Relaxed structures from a DFT study of interstitial Cr in HfZrO4 (P21)

They can include metastable forms and reference structures, such as a clean host or a free molecule. Learned potentials proposed many of the starting structures, and made any amorphous part.

A periodic cell (CrHf16O64Zr16, charge +4, net moment 2 μB), relaxed in DD-RSH-CAM with forces of up to 0.15 eV/Å left:
97
Lattice="-0.0046 0 10.5321 10.0993 0 5.2652 -0.0023 10.1551 5.266" pbc="T T T"
Zr 1.159 2.52 2.53
Zr 3.861 0.019 2.701
O 2.743 3.269 3.503
O 0.158 1.259 3.794
O 5.16 1.268 3.76
O 0.209 6.316 3.823
O 0.086 3.788 4.112
O 2.777 0.71 4.391
O 2.741 5.957 4.702
Hf 3.757 2.352 5.186
Hf 1.094 5.056 5.498
O 2.238 8.454 6.04
O 7.358 3.296 6.057
O 2.24 3.38 6.052
O 4.95 1.176 6.388
O 4.867 6.323 6.447
O 9.948 1.264 6.454
O 2.293 0.826 6.997
O 5.042 3.763 7
O 7.314 0.688 7.069
O 7.294 5.891 7.177
O 2.144 5.813 7.268
Zr 6.382 2.377 7.702
Zr 1.171 2.509 7.695
Zr 1.185 7.598 7.719
Zr 6.227 7.611 7.724
Zr 3.846 5.01 8.025
Zr 8.923 5.085 8.08
O 2.788 3.187 8.625
O 2.84 8.388 8.604
O 7.894 8.402 8.626
O 7.725 3.451 8.756
O 5.126 1.338 9.026
O 5.176 6.359 9.02
O 0.161 1.237 9.059
O 0.152 6.337 9.124
O 5.234 8.922 9.249
O 0.105 3.784 9.35
O 0.147 8.869 9.308
O 2.761 0.543 9.613
O 7.824 0.852 9.668
O 7.942 5.903 9.776
O 4.734 4.029 9.869
O 2.796 5.828 9.892
Hf 3.676 2.151 10.302
Hf 8.941 7.632 10.332
Hf 3.909 7.73 10.281
Hf 8.878 2.517 10.391
Hf 6.29 10.087 10.616
Hf 6.277 0 10.666
Hf 0.928 5.095 10.655
Hf 6.41 5.06 10.67
Hf 1.165 10.097 10.67
O 2.407 3.539 11.204
Cr 3.634 4.869 11.175
O 7.27 8.34 11.246
O 7.212 3.314 11.298
O 2.244 8.378 11.261
O 4.818 6.266 11.538
O 9.935 1.238 11.665
O 4.945 1.293 11.663
O 9.888 6.353 11.744
O 4.909 8.802 11.883
O 9.939 8.882 11.918
O 9.883 3.788 11.985
O 2.365 1.034 12.148
O 4.817 3.953 12.318
O 7.293 0.817 12.37
O 2.374 5.686 12.401
O 7.203 5.833 12.424
Zr 6.225 2.517 13.035
Zr 1.226 7.608 13.017
Zr 6.262 7.611 13.015
Zr 3.877 10.076 13.195
Zr 8.864 5.071 13.344
Zr 8.944 10.115 13.296
O 2.921 8.275 13.842
O 7.816 3.335 13.935
Zr 3.818 5.022 13.855
O 7.89 8.363 13.891
O 5.253 6.361 14.433
O 5.249 8.936 14.547
O 0.209 8.853 14.551
O 5.081 3.772 14.932
O 7.882 0.772 14.993
O 7.904 5.834 15.096
Hf 8.895 2.469 15.595
Hf 8.894 7.617 15.637
Hf 3.905 7.693 15.666
Hf 1.112 10.102 15.934
Hf 6.289 5.046 16.079
O 7.289 8.446 16.525
O 9.935 6.365 17.031
O 4.893 8.901 17.176
O 9.976 8.865 17.213
O 10.007 3.807 17.252
Zr 8.906 10.126 18.526

A periodic cell (CrHf16O64Zr16, charge +3, net moment 3 μB), relaxed in DD-RSH-CAM with forces of up to 0.10 eV/Å left:
97
Lattice="-0.0046 0 10.5321 10.0993 0 5.2652 -0.0023 10.1551 5.266" pbc="T T T"
Zr 1.16 2.526 2.476
Zr 3.863 0.018 2.702
O 2.752 3.22 3.487
O 0.164 1.256 3.782
O 5.155 1.274 3.774
O 0.207 6.322 3.823
O 0.107 3.792 4.097
O 2.794 0.661 4.417
O 2.743 5.951 4.704
Hf 3.725 2.319 5.196
Hf 1.09 5.065 5.494
O 2.22 3.37 6.038
O 2.226 8.429 6.015
O 7.345 3.286 6.053
O 4.951 1.202 6.411
O 9.941 1.258 6.434
O 4.869 6.335 6.44
O 2.298 0.838 6.995
O 7.314 0.697 7.072
O 5.076 3.808 7.065
O 7.302 5.897 7.178
O 2.135 5.804 7.256
Zr 6.382 2.395 7.72
Zr 1.17 2.514 7.695
Zr 1.193 7.59 7.723
Zr 6.222 7.616 7.716
Zr 3.838 5.034 8.062
Zr 8.934 5.092 8.075
O 2.796 3.202 8.613
O 2.852 8.382 8.577
O 7.9 8.392 8.615
O 7.754 3.442 8.751
O 5.141 1.33 9.039
O 5.168 6.366 8.999
O 0.158 1.235 9.05
O 0.131 6.333 9.111
O 5.244 8.92 9.244
O 0.108 3.779 9.337
O 0.147 8.861 9.308
O 2.762 0.587 9.63
O 7.831 0.845 9.673
O 7.944 5.903 9.779
O 4.772 4.015 9.87
O 2.752 5.875 9.868
Hf 3.674 2.217 10.304
Hf 8.938 7.638 10.334
Hf 3.904 7.721 10.277
Hf 8.899 2.518 10.374
Hf 0.965 5.08 10.637
Hf 6.276 10.102 10.623
Hf 6.264 0.009 10.658
Hf 6.419 5.058 10.69
Hf 1.156 10.087 10.67
O 2.32 3.482 11.207
Cr 3.67 4.901 11.209
O 7.267 8.36 11.236
O 7.236 3.298 11.293
O 2.233 8.375 11.256
O 4.917 6.341 11.509
O 9.932 1.234 11.668
O 4.92 1.298 11.666
O 9.888 6.354 11.738
O 4.894 8.841 11.88
O 9.941 8.878 11.92
O 9.884 3.789 11.979
O 2.32 0.956 12.203
O 7.276 0.792 12.369
O 4.9 3.96 12.375
O 2.388 5.714 12.449
O 7.234 5.841 12.431
Zr 6.229 2.51 13.03
Zr 1.241 7.591 13.005
Zr 6.236 7.598 12.985
Zr 3.883 10.097 13.212
Zr 8.866 5.074 13.346
Zr 8.937 10.106 13.293
O 2.91 8.307 13.847
O 7.811 3.338 13.941
Zr 3.812 4.976 13.874
O 7.887 8.35 13.875
O 5.238 6.351 14.418
O 0.203 8.853 14.546
O 5.248 8.93 14.537
O 7.874 0.773 14.987
O 5.042 3.763 15.011
O 7.895 5.826 15.103
Hf 8.891 2.474 15.594
Hf 8.885 7.606 15.63
Hf 3.906 7.685 15.653
Hf 1.117 10.097 15.929
Hf 6.278 5.04 16.094
O 7.279 8.444 16.511
O 9.949 6.354 17.019
O 9.969 3.806 17.24
O 4.885 8.906 17.163
O 9.971 8.86 17.211
Zr 8.905 10.121 18.525

A periodic cell (CrHf16O64Zr16, charge +2, net moment 2 μB), relaxed in DD-RSH-CAM with forces of up to 0.11 eV/Å left:
97
Lattice="-0.0046 0 10.5321 10.0993 0 5.2652 -0.0023 10.1551 5.266" pbc="T T T"
O 2.282 0.909 1.75
Zr 1.181 2.555 2.484
Zr 3.857 0.031 2.735
O 2.796 3.278 3.441
O 0.17 1.276 3.795
O 5.184 1.272 3.785
O 0.18 6.339 3.819
O 0.123 3.81 4.083
O 2.816 0.734 4.469
O 2.772 5.934 4.655
Hf 3.805 2.443 5.161
Hf 1.136 5.077 5.465
O 2.213 3.346 6.013
O 7.32 3.3 6.027
O 2.213 8.416 6.015
O 4.923 1.221 6.4
O 9.934 1.276 6.448
O 4.855 6.344 6.463
O 4.987 3.785 6.933
O 7.29 0.72 7.099
O 2.234 0.793 7.078
O 2.149 5.816 7.237
O 7.259 5.875 7.192
Zr 6.344 2.427 7.688
Zr 1.162 2.529 7.703
Zr 1.188 7.603 7.729
Zr 6.212 7.62 7.732
Zr 3.839 5.045 8.067
Zr 8.91 5.097 8.073
O 2.808 3.213 8.593
O 2.838 8.414 8.6
O 7.891 8.392 8.621
O 7.782 3.399 8.708
O 5.152 1.327 9.028
O 5.167 6.374 9.046
O 0.157 1.256 9.071
O 0.128 6.356 9.109
O 0.133 3.806 9.337
O 0.147 8.887 9.322
O 5.231 8.921 9.274
O 2.779 0.598 9.681
O 7.853 0.82 9.72
O 4.83 3.99 9.786
O 2.736 5.911 9.832
O 7.918 5.881 9.796
Hf 3.717 2.25 10.288
Hf 8.926 7.626 10.343
Hf 3.888 7.712 10.299
Hf 8.911 2.532 10.368
Hf 6.266 10.121 10.634
Hf 6.258 0.003 10.676
Hf 0.988 5.119 10.667
Hf 6.367 5.051 10.731
Hf 1.171 10.127 10.678
O 2.297 3.428 11.204
Cr 3.636 4.879 11.205
O 7.266 8.373 11.243
O 7.274 3.308 11.293
O 2.231 8.401 11.26
O 4.869 6.352 11.606
O 4.909 1.295 11.675
O 9.924 1.257 11.68
O 9.909 6.364 11.727
O 4.896 8.858 11.899
O 9.936 8.89 11.943
O 9.905 3.808 11.97
O 4.974 3.921 12.282
O 7.266 0.772 12.393
O 2.255 5.759 12.408
O 7.241 5.864 12.447
Zr 6.245 2.524 13.05
Zr 1.216 7.598 12.998
Zr 6.234 7.623 12.999
Zr 3.859 10.101 13.224
Zr 8.886 5.081 13.335
Zr 8.938 10.138 13.311
Zr 3.854 5.044 13.665
O 2.896 8.31 13.849
O 7.864 3.329 13.921
O 7.882 8.38 13.885
O 5.257 6.377 14.43
O 0.181 8.871 14.575
O 5.228 8.936 14.56
O 5.14 3.785 14.866
O 7.878 0.786 15.013
O 7.894 5.835 15.1
Hf 8.908 2.507 15.603
Hf 8.881 7.626 15.626
Hf 3.885 7.666 15.652
Hf 6.251 5.074 16.048
Hf 1.117 10.112 15.952
O 7.255 8.419 16.516
O 9.895 6.376 17.013
O 9.956 3.819 17.235
O 4.875 8.907 17.192
O 9.956 8.879 17.218
Zr 8.907 10.134 18.546

A periodic cell (CrHf16O64Zr16, charge +1, net moment 1 μB), relaxed in DD-RSH-CAM with forces of up to 0.14 eV/Å left:
97
Lattice="-0.0046 0 10.5321 10.0993 0 5.2652 -0.0023 10.1551 5.266" pbc="T T T"
O 2.237 0.843 1.831
Zr 1.181 2.555 2.471
Zr 3.855 0.022 2.762
O 2.813 3.283 3.416
O 0.166 1.278 3.805
O 5.193 1.27 3.807
O 0.17 6.341 3.813
O 0.135 3.809 4.077
O 2.826 0.749 4.509
O 2.782 5.92 4.592
Hf 3.83 2.478 5.148
Hf 1.151 5.08 5.444
O 2.214 3.339 6.003
O 7.293 3.296 6.015
O 2.212 8.407 6.012
O 4.904 1.236 6.423
O 9.93 1.277 6.45
O 4.851 6.337 6.458
O 4.944 3.787 6.843
O 7.274 0.745 7.128
O 2.213 0.779 7.119
O 2.167 5.83 7.187
O 7.241 5.856 7.19
Zr 1.173 2.533 7.722
Zr 6.301 2.465 7.704
Zr 1.191 7.603 7.737
Zr 6.216 7.617 7.745
Zr 3.842 5.059 8.051
Zr 8.896 5.093 8.076
O 2.819 3.252 8.595
O 2.835 8.419 8.615
O 7.89 8.387 8.627
O 7.812 3.362 8.688
O 5.179 1.3 9.05
O 0.151 1.262 9.081
O 0.117 6.357 9.098
O 5.158 6.379 9.059
O 0.141 3.804 9.335
O 0.148 8.889 9.339
O 5.221 8.911 9.31
O 4.968 3.94 9.636
O 2.793 0.662 9.731
O 7.867 0.8 9.759
O 2.713 5.945 9.753
O 7.898 5.882 9.798
Hf 3.797 2.358 10.319
Hf 3.873 7.686 10.325
Hf 8.914 2.532 10.372
Hf 8.92 7.624 10.356
Hf 1.026 5.101 10.681
Hf 6.328 5.06 10.745
Hf 1.173 10.14 10.689
Hf 6.247 10.131 10.66
Cr 3.643 4.851 11.077
O 2.23 3.371 11.206
O 7.29 3.316 11.294
O 2.222 8.405 11.264
O 7.271 8.393 11.257
O 4.898 1.268 11.698
O 9.925 1.263 11.694
O 4.881 6.347 11.651
O 9.918 6.36 11.716
O 4.89 8.871 11.935
O 9.923 3.811 11.969
O 9.941 8.891 11.967
O 4.965 3.857 12.181
O 7.262 0.761 12.414
O 2.254 5.792 12.357
O 7.258 5.871 12.459
Zr 6.246 2.518 13.044
Zr 1.21 7.597 12.993
Zr 6.232 7.623 13.005
Zr 8.895 5.073 13.329
Zr 3.848 10.124 13.272
Zr 8.929 10.145 13.322
Zr 3.87 5.044 13.549
O 7.874 3.32 13.918
O 2.873 8.338 13.867
O 7.877 8.388 13.898
O 5.254 6.371 14.417
O 0.171 8.878 14.6
O 5.216 8.918 14.587
O 5.178 3.784 14.781
O 7.873 0.783 15.037
O 7.892 5.836 15.101
Hf 8.906 2.517 15.614
Hf 3.871 7.647 15.648
Hf 8.886 7.623 15.63
Hf 6.242 5.073 16.018
Hf 1.143 10.129 15.959
Hf 6.246 10.148 15.955
O 7.252 8.402 16.525
O 9.893 6.37 17.008
O 9.92 3.819 17.236
O 4.878 8.891 17.218
O 9.953 8.881 17.233
Zr 8.912 10.138 18.568

A periodic cell (CrHf16O64Zr16, net moment 2 μB), relaxed in DD-RSH-CAM with forces of up to 0.11 eV/Å left:
97
Lattice="-0.0046 0 10.5321 10.0993 0 5.2652 -0.0023 10.1551 5.266" pbc="T T T"
O 2.22 0.832 1.879
Zr 1.19 2.565 2.458
Zr 3.866 0.039 2.768
O 2.854 3.233 3.414
O 0.197 1.276 3.807
O 5.217 1.26 3.813
O 0.137 6.355 3.85
O 0.2 3.821 4.069
O 7.899 0.748 4.529
O 2.87 0.715 4.556
O 2.766 5.932 4.642
Hf 3.877 2.494 5.152
Hf 1.155 5.075 5.483
O 2.197 3.298 5.989
O 7.281 3.294 5.989
O 2.213 8.411 6.037
O 4.914 1.237 6.448
O 9.951 1.285 6.442
O 4.876 6.367 6.489
O 4.874 3.793 6.689
O 7.285 0.717 7.148
O 2.205 0.757 7.154
O 2.152 5.803 7.245
O 7.21 5.799 7.209
Zr 1.176 2.519 7.713
Zr 6.277 2.522 7.695
Zr 6.209 7.597 7.75
Zr 1.196 7.589 7.754
Zr 8.899 5.073 8.084
Zr 3.85 4.988 8.173
O 2.892 3.187 8.571
O 7.996 3.24 8.586
O 2.842 8.422 8.623
O 7.9 8.358 8.62
O 5.228 1.208 9.063
O 0.161 1.262 9.078
O 5.174 6.35 9.126
O 0.071 6.356 9.094
O 5.46 3.675 9.225
O 0.136 3.803 9.317
O 0.154 8.88 9.348
O 5.239 8.906 9.314
O 2.839 0.73 9.787
O 7.912 0.743 9.802
O 7.887 5.835 9.801
O 2.635 6.005 9.827
Hf 3.951 2.485 10.246
Hf 8.939 2.527 10.346
Hf 3.867 7.734 10.332
Hf 8.918 7.615 10.359
Hf 6.253 5.022 10.647
Hf 0.915 5.133 10.671
Hf 1.183 10.138 10.699
Hf 6.259 10.13 10.692
O 2.255 3.422 11.188
Cr 3.51 4.94 11.195
O 7.298 3.299 11.257
O 2.216 8.406 11.294
O 7.247 8.354 11.254
O 4.904 1.268 11.696
O 9.943 1.268 11.704
O 4.809 6.344 11.659
O 9.893 6.353 11.738
O 4.882 8.867 11.949
O 4.901 3.804 11.976
O 9.921 3.806 11.963
O 9.938 8.884 11.975
O 7.255 0.746 12.432
O 7.182 5.814 12.431
O 2.084 5.796 12.47
Zr 6.23 2.522 13.002
Zr 1.193 7.598 13.026
Zr 6.214 7.595 13.005
Zr 8.85 5.06 13.302
Zr 3.845 10.122 13.322
Zr 8.932 10.152 13.322
Zr 3.851 5.015 13.625
O 7.899 3.267 13.875
O 2.851 8.358 13.91
O 7.865 8.365 13.881
O 5.25 6.361 14.442
O 0.164 8.89 14.622
O 5.211 8.878 14.606
O 5.273 3.74 14.66
O 7.872 5.816 15.081
Hf 8.899 2.504 15.606
Hf 8.86 7.635 15.616
Hf 3.875 7.636 15.684
Hf 6.203 5.075 16.008
Hf 1.183 10.147 15.964
Hf 6.241 10.138 15.954
O 7.23 8.368 16.533
O 9.807 6.384 17.017
O 9.92 3.821 17.206
O 4.875 8.898 17.235
O 9.938 8.886 17.236
Zr 8.912 10.134 18.574

A periodic cell (CrHf16O64Zr16, charge -1, net moment 1 μB), relaxed in DD-RSH-CAM with forces of up to 0.17 eV/Å left:
97
Lattice="-0.0046 0 10.5321 10.0993 0 5.2652 -0.0023 10.1551 5.266" pbc="T T T"
O 2.218 0.845 1.943
Zr 1.006 2.542 2.481
Zr 3.956 0.004 2.889
O 2.635 3.555 3.425
O 0.149 6.332 3.794
O 0.143 1.239 3.872
O 5.488 1.13 4.011
O 0.061 3.815 4.096
O 2.86 0.676 4.592
O 7.994 0.683 4.586
Hf 3.868 2.441 4.944
Hf 1.208 5.022 5.391
O 2.196 3.261 5.953
O 7.236 3.274 5.961
O 2.232 8.442 6.006
O 4.875 6.365 6.438
O 4.857 1.265 6.479
O 9.892 1.261 6.473
O 4.898 3.837 6.671
O 2.199 5.829 7.133
O 2.166 0.728 7.176
O 7.252 0.737 7.187
O 7.223 5.813 7.163
Zr 1.176 2.529 7.694
Zr 6.216 2.545 7.687
Zr 1.198 7.596 7.728
Zr 6.243 7.607 7.743
Zr 3.876 5.093 8.004
Zr 8.873 5.073 8.057
O 2.833 3.331 8.546
O 7.885 3.259 8.608
O 2.835 8.338 8.636
O 7.928 8.334 8.614
O 5.233 1.249 9.054
O 0.188 1.272 9.101
O 0.152 6.332 9.074
O 5.2 6.333 9.078
O 0.171 3.802 9.322
O 5.25 3.822 9.271
O 5.238 8.824 9.367
O 0.161 8.864 9.354
O 2.836 0.748 9.759
O 7.883 0.734 9.816
O 2.828 5.826 9.776
O 7.857 5.83 9.803
Hf 3.873 2.513 10.159
Hf 3.847 7.583 10.347
Hf 8.859 2.519 10.385
Hf 8.942 7.588 10.357
Hf 1.181 0.017 10.712
Hf 1.173 5.065 10.68
Hf 6.215 5.053 10.703
Hf 1.158 10.129 10.713
Hf 6.272 10.114 10.753
O 2.188 3.298 11.22
O 7.211 3.293 11.261
O 7.298 8.327 11.273
O 2.21 8.377 11.264
O 4.863 1.276 11.684
O 9.902 1.263 11.731
O 9.947 6.325 11.679
O 4.888 6.357 11.71
O 4.797 3.822 11.97
O 9.92 3.793 11.957
O 4.91 8.869 11.973
O 9.958 8.884 11.978
O 7.245 0.712 12.445
O 7.237 5.806 12.44
O 2.196 5.872 12.389
Cr 3.45 2.436 12.58
Zr 6.148 2.474 13.038
Zr 1.186 7.617 13
Zr 6.25 7.597 12.998
Zr 8.897 5.04 13.322
Zr 3.863 10.139 13.28
Zr 8.904 10.129 13.341
Zr 3.833 5.171 13.351
O 7.888 3.28 13.909
O 2.868 8.359 13.872
O 7.903 8.354 13.89
O 5.223 6.37 14.378
O 5.186 3.833 14.577
O 0.196 8.881 14.627
O 5.222 8.898 14.607
O 7.884 5.826 15.068
O 2.813 5.944 15.073
Hf 8.9 2.523 15.595
Hf 8.911 7.587 15.627
Hf 3.869 7.663 15.643
Hf 6.205 5.062 15.946
Hf 6.227 10.134 15.97
O 7.259 8.358 16.512
O 9.926 6.352 16.97
O 9.857 3.839 17.181
O 4.915 8.89 17.241
O 9.938 8.882 17.243
Zr 8.912 10.147 18.612

A periodic cell (CrHf16O64Zr16, charge +2, net moment 4 μB), relaxed in DD-RSH-CAM with forces of up to 0.11 eV/Å left:
97
Lattice="-0.0046 0 10.5321 10.0993 0 5.2652 -0.0023 10.1551 5.266" pbc="T T T"
O 2.246 0.865 1.819
Zr 1.184 2.558 2.474
Zr 3.862 0.035 2.76
O 2.817 3.282 3.429
O 0.174 1.293 3.803
O 5.195 1.289 3.809
O 0.177 6.359 3.856
O 0.15 3.824 4.081
O 2.838 0.732 4.51
O 7.89 0.771 4.514
O 2.806 5.883 4.663
Hf 3.834 2.469 5.165
Hf 1.113 5.079 5.48
O 2.2 3.332 6.01
O 7.273 3.3 6.026
O 2.201 8.411 6.012
O 4.898 1.233 6.44
O 9.931 1.291 6.454
O 4.865 6.34 6.454
O 4.904 3.787 6.781
O 2.214 0.776 7.128
O 7.262 0.767 7.152
O 2.153 5.832 7.22
O 7.233 5.829 7.21
Zr 1.178 2.533 7.721
Zr 1.179 7.628 7.74
Zr 6.224 7.613 7.747
Zr 6.254 2.527 7.756
Zr 8.914 0.015 8.042
Zr 3.848 5.058 8.001
Zr 8.92 5.096 8.078
O 2.837 3.259 8.6
O 2.846 8.415 8.607
O 7.906 8.374 8.62
O 7.864 3.347 8.672
O 5.185 1.23 9.039
O 0.157 1.274 9.088
O 0.117 6.367 9.118
O 5.142 6.353 9.05
O 0.115 3.814 9.342
O 0.159 8.9 9.32
O 5.244 8.922 9.298
O 5.165 3.785 9.44
O 2.808 0.66 9.727
O 7.888 0.782 9.777
O 2.706 5.92 9.809
O 7.919 5.882 9.8
Hf 3.823 2.306 10.257
Hf 3.882 7.723 10.304
Hf 8.931 2.527 10.361
Hf 8.934 7.651 10.356
Hf 6.373 5.029 10.678
Hf 0.955 5.121 10.669
Hf 1.174 10.142 10.689
Hf 6.26 10.151 10.684
Cr 3.639 4.878 11.109
O 2.296 3.421 11.182
O 7.282 3.301 11.28
O 2.226 8.403 11.273
O 7.264 8.389 11.259
O 4.862 6.331 11.594
O 4.904 1.272 11.683
O 9.933 1.271 11.704
O 9.893 6.371 11.751
O 4.889 8.852 11.919
O 9.932 8.907 11.949
O 9.913 3.819 11.975
O 4.916 3.867 12.146
O 7.252 0.762 12.423
O 7.221 5.839 12.437
O 2.176 5.785 12.488
Zr 6.233 2.527 13.025
Zr 1.201 7.607 13.008
Zr 6.245 7.612 12.994
Zr 3.852 10.087 13.25
Zr 8.876 5.087 13.334
Zr 3.819 5.063 13.682
O 7.85 3.324 13.919
O 2.88 8.309 13.881
O 7.881 8.383 13.885
O 5.232 6.363 14.412
O 0.177 8.896 14.584
O 5.225 8.893 14.584
O 5.152 3.806 14.764
O 7.889 5.849 15.089
Hf 8.88 2.512 15.622
Hf 8.888 7.652 15.623
Hf 3.886 7.673 15.673
Hf 6.256 10.135 15.949
Hf 6.26 5.071 16.017
Hf 1.131 10.141 15.962
O 7.242 8.386 16.528
O 9.862 6.379 17.021
O 9.944 3.825 17.228
O 4.871 8.893 17.214
O 9.939 8.891 17.21
Zr 8.912 10.148 18.564

A periodic cell (CrHf16O64Zr16), relaxed in DD-RSH-CAM:
97
Lattice="-0.0046 0 10.5321 10.0993 0 5.2652 -0.0023 10.1551 5.266" pbc="T T T"
O 2.208 0.8 1.871
Zr 1.113 2.516 2.512
O 4.953 1.415 3.536
O 2.684 3.487 3.474
O 0.144 6.329 3.815
O 0.138 1.232 3.852
O 0.095 3.812 4.111
O 2.785 0.739 4.549
O 2.814 5.915 4.557
Hf 3.84 2.511 5.08
Hf 1.198 5.039 5.418
O 2.184 3.286 5.998
O 7.267 3.318 5.988
O 2.25 8.446 6.043
O 4.929 1.243 6.309
O 9.892 1.245 6.446
O 4.876 6.34 6.465
O 4.865 3.79 6.698
O 7.265 0.728 7.16
O 2.192 0.772 7.152
O 2.201 5.837 7.159
O 7.247 5.837 7.174
Zr 1.163 2.533 7.735
Zr 6.241 2.531 7.688
Zr 1.17 7.583 7.739
Zr 6.252 7.602 7.744
Zr 3.871 5.095 8.046
Zr 8.897 5.051 8.054
Zr 3.807 10.029 8.059
O 7.897 3.265 8.599
O 2.804 3.352 8.578
O 2.811 8.283 8.683
O 7.879 8.394 8.663
O 5.176 1.236 8.935
O 0.116 1.251 9.094
O 0.167 6.325 9.095
O 5.214 6.369 9.103
O 5.255 3.818 9.292
O 0.185 3.788 9.362
O 0.16 8.86 9.357
O 5.194 8.922 9.374
O 2.785 0.759 9.726
O 7.863 0.762 9.781
O 2.858 5.813 9.818
O 7.866 5.843 9.796
Hf 3.871 2.484 10.172
Hf 8.899 2.513 10.362
Hf 3.86 7.583 10.394
Hf 8.937 7.575 10.36
Hf 1.212 5.039 10.721
Hf 6.226 5.064 10.699
Hf 1.159 10.134 10.709
Hf 6.297 10.061 10.739
O 7.281 3.325 11.242
O 2.284 3.286 11.307
O 2.23 8.399 11.303
O 7.295 8.358 11.291
O 4.924 1.273 11.532
O 9.908 1.256 11.724
O 4.902 6.343 11.725
O 9.944 6.329 11.704
O 4.913 3.804 12.008
O 9.931 3.797 11.989
O 4.912 8.848 11.992
O 9.943 8.867 11.971
O 7.26 0.751 12.407
O 7.264 5.828 12.437
O 2.215 5.855 12.426
Cr 3.591 2.332 12.61
Zr 6.31 2.531 12.975
Zr 1.187 7.589 13.011
Zr 6.243 7.577 13.036
Zr 8.921 5.071 13.332
Zr 3.824 10.102 13.268
Zr 8.907 10.124 13.334
Zr 3.863 5.078 13.363
O 7.91 3.333 13.914
O 2.839 8.369 13.911
O 7.896 8.362 13.911
O 5.222 6.348 14.389
O 0.163 8.87 14.624
O 5.206 8.875 14.616
O 5.189 3.829 14.653
O 7.788 0.826 15.014
O 7.88 5.845 15.072
Hf 8.913 2.539 15.63
Hf 3.859 7.622 15.649
Hf 8.92 7.582 15.643
Hf 6.238 10.115 15.933
Hf 6.217 5.069 15.963
Hf 1.163 10.15 15.956
O 7.279 8.374 16.542
O 9.947 6.331 16.978
O 9.926 3.809 17.215
O 4.914 8.859 17.24
O 9.931 8.863 17.256
Zr 8.899 10.138 18.581

A periodic cell (CrHf16O64Zr16, charge +1, net moment 3 μB), relaxed in DD-RSH-CAM with forces of up to 0.12 eV/Å left:
97
Lattice="-0.0046 0 10.5321 10.0993 0 5.2652 -0.0023 10.1551 5.266" pbc="T T T"
O 2.229 0.847 1.855
Zr 1.188 2.565 2.47
Zr 3.857 0.024 2.764
O 2.833 3.247 3.427
O 0.183 1.291 3.808
O 5.202 1.256 3.807
O 0.135 6.364 3.842
O 0.171 3.83 4.072
O 2.854 0.722 4.537
O 7.892 0.767 4.527
O 2.751 5.957 4.64
Hf 3.857 2.484 5.147
Hf 1.137 5.093 5.462
O 2.212 3.336 6.004
O 7.278 3.304 6.018
O 2.208 8.433 6.03
O 4.906 1.248 6.444
O 9.936 1.297 6.45
O 4.843 6.345 6.476
O 4.885 3.802 6.729
O 2.212 0.782 7.145
O 7.264 0.756 7.159
O 2.155 5.84 7.224
O 7.207 5.814 7.209
Zr 1.183 2.545 7.722
Zr 6.254 2.542 7.736
Zr 1.174 7.633 7.741
Zr 6.216 7.606 7.752
Zr 3.843 5.061 8.025
Zr 8.917 0.019 8.05
Zr 8.902 5.091 8.069
O 2.864 3.27 8.596
O 7.912 3.305 8.638
O 2.841 8.409 8.617
O 7.896 8.374 8.62
O 5.203 1.233 9.048
O 0.16 1.277 9.086
O 5.148 6.339 9.082
O 0.11 6.369 9.103
O 0.131 3.817 9.33
O 5.253 3.758 9.347
O 0.154 8.9 9.334
O 5.237 8.903 9.314
O 2.821 0.716 9.756
O 7.902 0.765 9.798
O 2.703 5.932 9.812
O 7.896 5.863 9.799
Hf 3.883 2.379 10.265
Hf 3.87 7.714 10.321
Hf 8.94 2.533 10.359
Hf 8.919 7.639 10.356
Hf 1.153 0 10.699
Hf 6.321 5.028 10.675
Hf 0.948 5.142 10.671
Hf 1.178 10.146 10.696
Hf 6.256 10.145 10.691
O 2.284 3.406 11.189
Cr 3.576 4.901 11.206
O 7.305 3.309 11.272
O 2.221 8.409 11.277
O 7.257 8.381 11.261
O 4.853 6.337 11.633
O 4.903 1.254 11.687
O 9.943 1.28 11.708
O 9.898 6.373 11.737
O 4.883 8.861 11.937
O 4.934 3.804 12.035
O 9.926 3.82 11.97
O 9.927 8.91 11.961
O 7.255 0.751 12.428
O 7.213 5.832 12.436
O 2.095 5.815 12.456
Zr 6.237 2.52 13.022
Zr 1.194 7.599 13.014
Zr 6.227 7.606 13.007
Zr 8.873 5.074 13.317
Zr 3.849 10.108 13.277
Zr 3.85 5.025 13.639
O 7.887 3.294 13.892
O 2.855 8.361 13.893
O 7.868 8.385 13.889
O 5.26 6.373 14.442
O 0.165 8.901 14.611
O 5.212 8.897 14.592
O 5.256 3.74 14.701
O 7.89 5.829 15.086
Hf 8.89 2.52 15.616
Hf 8.876 7.646 15.617
Hf 3.866 7.659 15.667
Hf 6.231 5.08 15.997
Hf 6.251 10.13 15.954
O 7.232 8.369 16.531
O 9.819 6.388 17.009
O 9.939 3.831 17.215
O 4.876 8.887 17.23
O 9.937 8.895 17.226
Zr 8.917 10.15 18.574
